DFT results

When AlPt₄Sc (Pmn2₁, no. 31) is calculated with DFT (r2SCAN), the volume is 15.5 Å³ per atom.